Simulation summary

a tungsten disilicide (001) (I4/mmm)/copper aluminum disulfide (101) (I-42d) stack was studied in r2SCAN+rVV10 (remark: this method failed a lab check: work of separation), where its work of separation equals 1.47 J/m².
P42/mnm Ti2N(111) on F-43m CdS(110) was studied in r2SCAN+rVV10 (remark: this method failed a lab check: work of separation), where its work of separation equals 2.43 J/m².
I4/mmm MoSi2(110) on Pm-3m SrHg(110) was studied in r2SCAN+rVV10, where its work of separation equals 1.82 J/m², its shortest distance across equals 2.77 Å and its contact potential equals 1.24 eV.
Pnma GeSe(001) on I-42d CuGaS2(110) was studied in r2SCAN+rVV10, where its work of separation equals 0.452 J/m², its shortest distance across equals 2.40 Å and its interface dipole equals -0.850 eV.
Within r2SCAN+rVV10, a SrN6 (011) (Fddd)/InGaAs2 (100) (P-4m2) [zincblende (110)] stack is found to have a work of separation of 0.583 J/m², a shortest distance across of 2.13 Å and an interface dipole of -0.674 eV.
Within r2SCAN+rVV10, Fm-3m NiSi2(111) on P63/mmc PtSn(10-10) is found to have a work of separation of 1.59 J/m², a shortest distance across of 2.42 Å and a contact potential of 0.251 eV.
Within r2SCAN+rVV10, a strontium nitride bromide (0001) (R-3m)/copper gallium diselenide (101) (I-42d) stack is found to have a work of separation of 0.430 J/m², a shortest distance across of 2.51 Å and an interface dipole of -0.397 eV.
a lithium selenide (110) (Fm-3m)/copper indium sulfide (101) (I-42d) stack was studied in r2SCAN+rVV10, where its work of separation equals 0.861 J/m², its shortest distance across equals 2.39 Å and its interface dipole equals -0.999 eV.